Computed values

We ran optB86b-vdW on r²SCAN geometries on Pd on Mo's site in Mo3Si in Pm-3n (rich limits set by the pure elements or spontaneous vacancies, ignoring other compounds) (remark: not checked against measurements) and found that its solution energy (Mo-rich, Pd from bulk Pd) is 1.39 eV and its solution energy (Si-rich, Pd from bulk Pd) is 0.98 eV.

We ran r²SCAN on vanadium on the tungsten site in tetragonal tungsten disilicide (WSi2) in I4/mmm (rich limits set by the pure elements or spontaneous vacancies, ignoring other compounds) (remark: not checked against measurements; may not be converged with the cell's size) and found that its solution energy (W-rich, V from bulk V) is -0.50 eV and its solution energy (Si-rich, V from bulk V) is -1.43 eV.

We ran PBE0-D3(BJ) on r²SCAN+rVV10 geometries on one CO molecule in a-As2Se3 (at one cell's lowest site, centred 2.88 Å from the nearest atom of the undisturbed glass, closest contact O to Se 3.19 Å) (remark: not checked against measurements; a learned potential made the glass) and found that its solution energy (from the free gas, negative if bound) is -0.22 eV.

We ran DD-PBE0 on r²SCAN geometries on amorphous GeSe2 with one added Ir atom (charge -1, Fermi level at mid-gap, mean over cells' lowest sites) (remark: not checked against measurements; a learned potential made the glass; the guest binds to a flaw of the glass in some cells) and found that its solution energy (against a free Ir atom) is -7.25 eV.

When hafnium on the molybdenum site (Hf_Mo) in tetragonal dimolybdenum nitride (Mo2N) in I4_1/amd is calculated with PBEsol on r²SCAN geometries (remark: not checked against measurements; the host's order may not be its lowest; the perfect host can distort, which makes this less sure; may not be converged with the cell's size), the solution energy (against bulk Hf and bulk Mo) is -1.91 eV.

When one H2O molecule in a-GeSe (at one cell's lowest site, centred 2.92 Å from the nearest atom of the undisturbed glass, closest contact H to Se 2.56 Å) is calculated with r²SCAN on r²SCAN+rVV10 geometries (remark: not checked against measurements; a learned potential made the glass), the solution energy (from the free gas, negative if bound) is -0.33 eV.

We ran RPBE on r²SCAN geometries on Sn on Ir's site in IrO2 in P42/mnm (remark: not checked against measurements) and found that its solution energy (against bulk Sn and bulk Ir) is -1.96 eV.

We ran PBEsol on r²SCAN geometries on amorphous Si4O5N2 with one added W atom (charge +1, Fermi level at mid-gap, mean over cells' lowest sites) (remark: not checked against measurements; a learned potential made the glass) and found that its solution energy (against bulk W) is 5.10 eV and its solution energy (against a free W atom) is -4.04 eV.

When the helium interstitial (He_i) in tetragonal titanium aluminide (TiAl) in P4/mmm (most stable site, He next to 1 Ti and 4 Al, He taken from He gas) is calculated with r²SCAN (remark: not checked against measurements; run without spin, though r2SCAN would give the crystal moments), the solution energy (without zero-point energy) is 3.55 eV and the solution energy (with zero-point energy) is 3.66 eV.

When hafnium on the tantalum site (Hf_Ta) in trigonal ditantalum nitride (Ta2N) in P-31m is calculated with RPBE on r²SCAN geometries (remark: not checked against measurements), the solution energy (against bulk Hf and bulk Ta) is -0.59 eV.

We ran PBEsol on r²SCAN geometries on magnesium on the gold site (Mg_Au) in cubic purple plague (AuAl2) in Fm-3m (rich limits set by the pure elements or spontaneous vacancies, ignoring other compounds) (remark: not checked against measurements) and found that its solution energy (Au-rich, Mg from bulk Mg) is 3.08 eV and its solution energy (Al-rich, Mg from bulk Mg) is 1.73 eV.

When the vanadium interstitial in cubic niobium carbide (NbC) in Fm-3m is calculated with RPBE on r²SCAN geometries (remark: not checked against measurements; the ideal crystal is unstable in this method), the solution energy (against bulk V) is 6.19 eV.

When ruthenium on the nickel site (Ru_Ni) in cubic trinickel silicide (Ni3Si) in Pm-3m (rich limits set by the pure elements or spontaneous vacancies, ignoring other compounds) is calculated with optB86b-vdW on r²SCAN geometries (remark: not checked against measurements), the solution energy (Ni-rich, Ru from bulk Ru) is 0.91 eV and the solution energy (Si-rich, Ru from bulk Ru) is 0.31 eV.

We ran RPBE on r²SCAN geometries on substitutional antimony (Sb_Cu) in cubic copper (Cu) in Fm-3m (remark: not checked against measurements) and found that its solution energy (against bulk Sb) is 0.75 eV.

When amorphous Ti42Si8N50 with one added B atom (relaxed from the largest voids, mean over sites) is calculated with r²SCAN (remark: not checked against measurements; a learned potential made the glass), the solution energy (against bulk B) is 0.23 eV.

We ran r²SCAN on the antimony interstitial (Sb_i) in orthorhombic zirconium disilicide (ZrSi2) in Cmcm (remark: not checked against measurements; it pushes an atom of Si off its site) and found that its solution energy (against bulk Sb) is 4.13 eV.